crystal & system & method & remark & result \\
\hline
bond cleavage in MoO(NH$_{2}$)Cl$_{4}$* yielding MoO(NH$_{2}$)Cl$_{3}$* and Cl* on the Mo/N-terminated (001) facet of β-phase Mo$_{2}$N & - & harmonic transition-state theory on r²SCAN+rVV10//rev-vdW-DF2 & the same calculation in rev-vdW-DF2 missed its lab check on barriers & log10 of the backward rate constant in s⁻¹ (300 °C, per site at unit coverages) -11.1 \\
the reaction CH3OH* + F* → CH3O* + HF* on Ru(0001) & - & harmonic transition-state theory on rev-vdW-DF2 & this method missed its lab check on barriers & log10 of the backward rate constant in s⁻¹ (300 °C, per site at unit coverages) 11.5 \\
reaction Ir(CH$_{2}$CHCH$_{2}$)(CO)$_{3}$* + O* → Ir(CH$_{2}$CHCH)(CO)$_{3}$* + OH* on the Ir(111) surface & - & harmonic transition-state theory on optB88-vdW//rev-vdW-DF2 & the same calculation in rev-vdW-DF2 missed its lab check on barriers & log10 of the backward rate constant in s⁻¹ (300 °C, per site at unit coverages) 2.7 \\
reaction Mo(CH3C(CH2)(CH3)N)((CH3)3CN)Cl2* → Mo((CH3)3CN)Cl2* + CH3C(CH2)(CH3)N* on Mo(110) & - & harmonic transition-state theory on r²SCAN+rVV10//rev-vdW-DF2 & the same calculation in rev-vdW-DF2 missed its lab check on barriers; a bond is so stretched that an adsorbate may be little more than its pieces; the barrier may be far too high, as the path may not begin at the reactant's lowest pose; further bonds break past the saddle & log10 of the backward rate constant in s⁻¹ (300 °C, per site at unit coverages) 4.8 \\
Al(CH$_{3}$)$_{3}$Cl* → Al(CH$_{3}$)$_{2}$Cl* + CH$_{3}$* on Rh(111) & - & harmonic transition-state theory on RPBE//rev-vdW-DF2 & an earlier saddle may be higher & log10 of the backward rate constant in s⁻¹ (300 °C, per site at unit coverages) 6.3 \\
CH$_{3}$CNCH$_{2}$* → CH$_{2}$CNCH$_{2}$* + H* on the Al-terminated θ-CuAl$_{2}$(001) surface & - & harmonic transition-state theory on rev-vdW-DF2 & this method missed its lab check on barriers; the surface itself rearranges & log10 of the backward rate constant in s⁻¹ (300 °C, per site at unit coverages) 4.4 \\
the reaction ScI3* + AlCl2* → AlCl2I* + ScI2* on Al/Sc-terminated Al3Sc(111) & - & harmonic transition-state theory on r²SCAN+rVV10//rev-vdW-DF2 & the same calculation in rev-vdW-DF2 missed its lab check on barriers; the barrier may be too low, as DFT didn't follow the whole path & log10 of the backward rate constant in s⁻¹ (300 °C, per site at unit coverages) 13.1 \\
the reaction Si2H6* → SiH3SiH2* + H* on Si-terminated C54-TiSi2(111) precovered with 8.8 Br per nm² & 1.36 nm² cell & harmonic transition-state theory on r²SCAN+rVV10//rev-vdW-DF2 & the same calculation in rev-vdW-DF2 missed its lab check on clean surfaces' barriers; the surface itself rearranges; the layer rearranges into a higher form than its reference, and a lower one may exist; an adsorbed state may be short-lived; the layer has a lower arrangement that the search missed; the search may have missed a lower arrangement of the layer; may include a further rebuilding of the surface; the layer is metastable & log10 of the backward rate constant in s⁻¹ (300 °C, per site at unit coverages) 2.7 \\
Ta(NH)Cl$_{4}$_ads → Ta(HCl)NCl$_{3}$_ads on TaN(10$\bar{1}$1) (ε phase, N surface termination) & - & harmonic transition-state theory on optB88-vdW//rev-vdW-DF2 & the same calculation in rev-vdW-DF2 missed its lab check on barriers; the barrier may be too low, as DFT didn't follow the whole path; the barrier may be far too high, as the path may not begin at the reactant's lowest pose & log10 of the backward rate constant in s⁻¹ (300 °C) 0.2 \\
loss of one Cl atom from adsorbed Al(CH$_{3}$)$_{3}$Cl to the Al/Rh-terminated RhAl(110) surface, leaving Al(CH$_{3}$)$_{3}$* and Cl* & - & harmonic transition-state theory on RPBE//rev-vdW-DF2 & - & log10 of the backward rate constant in s⁻¹ (300 °C, per site at unit coverages) 6.3 \\
surface reaction CO* → C* + O* over the Si-terminated (10$\bar{1}$2) plane of NbSi$_{2}$ & - & harmonic transition-state theory on optB88-vdW//rev-vdW-DF2 & the same calculation in rev-vdW-DF2 missed its lab check on barriers; the surface itself rearranges & log10 of the backward rate constant in s⁻¹ (300 °C, per site at unit coverages) -6.0 \\
the reaction Al(CH3CH(CH2)CH3)2(CH2CHCH2)* → Al(CH3CH(CH2)CH3)(CH2CHCH2)* + CH3CH(CH2)CH3* on Al/Ni-terminated NiAl(110) & - & harmonic transition-state theory on RPBE//rev-vdW-DF2 & the barrier may be far too high, as the path may not begin at the reactant's lowest pose & log10 of the backward rate constant in s⁻¹ (300 °C, per site at unit coverages) 6.1; log10 of the reaction probability per collision from the gas (300 °C) -13.3 \\
reaction Si$_{3}$H$_{8}$* + Cl* → SiH$_{3}$SiH$_{2}$SiH$_{2}$* + HCl* on Si-terminated CoSi$_{2}$(111) & - & harmonic transition-state theory on RPBE//rev-vdW-DF2 & a pose with a barely broken bond is lower; a lower path, on which other bonds change too, may exist; DFT didn't follow the whole path & log10 of the backward rate constant in s⁻¹ (300 °C, per site at unit coverages) 2.7 \\
SiBr$_{2}$I$_{2}$* dissociation to SiBr$_{2}$I* + I* over the hexagonal MoSi$_{2}$(10$\bar{1}$1) surface with Si termination & - & harmonic transition-state theory on RPBE//rev-vdW-DF2 & the surface itself rearranges; no saddle, as the path falls straight to the products & log10 of the backward rate constant in s⁻¹ (300 °C, per site at unit coverages) 2.9; log10 of the reaction probability per collision from the gas (300 °C) -11.3 \\
CH$_{3}$CH$_{2}$CH$_{2}$CH$_{3}$(ads) → CH$_{3}$CH$_{2}$CH$_{2}$CH$_{2}$(ads) + H(ads) on Al-terminated γ-TiAl(110) & - & harmonic transition-state theory on optB88-vdW//rev-vdW-DF2 & the same calculation in rev-vdW-DF2 missed its lab check on barriers; a lower minimum than the products' lies just after the saddle & log10 of the backward rate constant in s⁻¹ (300 °C, per site at unit coverages) 1.1 \\
the reaction acac* + N2H4* → Hacac* + NH2NH* on Cu(111) & Hacac: acetylacetone (enol), acac: acetylacetonate & harmonic transition-state theory on rev-vdW-DF2 & this method missed its lab check on barriers & log10 of the backward rate constant in s⁻¹ (300 °C, per site at unit coverages) 9.6 \\
surface decomposition of WO$_{2}$I* to WO$_{2}$* + I* on the Si termination of tetragonal-phase WSi$_{2}$(112) & - & harmonic transition-state theory on rev-vdW-DF2 & this method missed its lab check on barriers; the surface itself rearranges & log10 of the backward rate constant in s⁻¹ (300 °C, per site at unit coverages) 11.2 \\
the reaction P2* → 2 P* on Ni-terminated δ-Ni2Si(100) (axes b < a < c) & - & harmonic transition-state theory on r²SCAN+rVV10//rev-vdW-DF2 & the same calculation in rev-vdW-DF2 missed its lab check on barriers; the surface itself rearranges; the saddle has no imaginary mode on a rigid slab; the barrier may be too low, as DFT didn't follow the whole path & log10 of the backward rate constant in s⁻¹ (300 °C, per site at unit coverages) 6.1 \\
the reaction Co(CH2CHCH2)(CO)3* → Co(CH2CHCH2)(CO)2* + CO* on Co/Si-terminated CoSi(100) precovered with 3.8 CO per nm² & 1.56 nm² cell & harmonic transition-state theory on RPBE//rev-vdW-DF2 & an adsorbed state may be short-lived; the barrier may be too high, as the path starts above the reactants' lowest state; an earlier saddle may be higher & log10 of the backward rate constant in s⁻¹ (300 °C, per site at unit coverages) -7.5 \\
surface reaction TiBr* + H* → Ti* + HBr* on the Al-terminated Al$_{3}$Ti(110) surface & - & harmonic transition-state theory on optB88-vdW//rev-vdW-DF2 & the same calculation in rev-vdW-DF2 missed its lab check on barriers; the saddle is mainly another motion than the bond's breaking & log10 of the backward rate constant in s⁻¹ (300 °C, per site at unit coverages) 11.2 \\
dissociation of SiH$_{2}$OCH(CH$_{2}$N(CH$_{3}$)$_{2}$)(CH$_{3}$)* into SiHOCH(CH$_{2}$N(CH$_{3}$)$_{2}$)(CH$_{3}$)* and H* on Ni/Si-terminated NiSi(111) & - & harmonic transition-state theory on r²SCAN+rVV10//rev-vdW-DF2 & the same calculation in rev-vdW-DF2 missed its lab check on barriers; the surface itself rearranges; the barrier may be too low, as DFT didn't follow the whole path & log10 of the backward rate constant in s⁻¹ (300 °C, per site at unit coverages) 6.1 \\
elementary step HCO* → CH* + O* on the Si-terminated (011) surface of PtSi (axes b < a < c) & - & harmonic transition-state theory on optB88-vdW//rev-vdW-DF2 & the same calculation in rev-vdW-DF2 missed its lab check on barriers; the surface itself rearranges & log10 of the backward rate constant in s⁻¹ (300 °C, per site at unit coverages) 3.1 \\
Al(CH$_{3}$)$_{3}$Cl* → Al(CH$_{3}$)$_{2}$Cl* + CH$_{3}$* on W(110) & - & harmonic transition-state theory on rev-vdW-DF2 & this method missed its lab check on barriers; the barrier may be far too high, as the path may not begin at the reactant's lowest pose; the path may not begin at the reactant's pose & log10 of the backward rate constant in s⁻¹ (300 °C, per site at unit coverages) -2.2 \\
dissociation of Al(acac)Cl$_{2}$* into Al(acac)Cl* and Cl* on Al/Co-terminated CoAl(110) & acac: acetylacetonate & harmonic transition-state theory on RPBE//rev-vdW-DF2 & the program warned about an electronic state; the saddle has no imaginary mode on a rigid slab & log10 of the backward rate constant in s⁻¹ (300 °C, per site at unit coverages) 7.5 \\
SiH$_{3}$Br* → SiH$_{2}$Br* + H* on the Si-terminated TaSi$_{2}$(10$\bar{1}$2) surface & - & harmonic transition-state theory on RPBE//rev-vdW-DF2 & it probably has a faster way to split & log10 of the backward rate constant in s⁻¹ (300 °C, per site at unit coverages) -0.3; log10 of the reaction probability per collision from the gas (300 °C) -12.2 \\
reaction NH* + O* → OH* + N* on Al-terminated RuAl(100) & - & harmonic transition-state theory on RPBE//rev-vdW-DF2 & - & log10 of the backward rate constant in s⁻¹ (300 °C, per site at unit coverages) 7.8 \\
loss of one H atom from adsorbed AlH(CH$_{3}$)Cl to the Al/Ir-terminated IrAl(110) surface, leaving Al(CH$_{3}$)Cl* and H* & - & harmonic transition-state theory on rev-vdW-DF2 & this method missed its lab check on barriers; no saddle was found on the path & log10 of the backward rate constant in s⁻¹ (300 °C, per site at unit coverages) 11.7; log10 of the reaction probability per collision from the gas (300 °C) 0.0 \\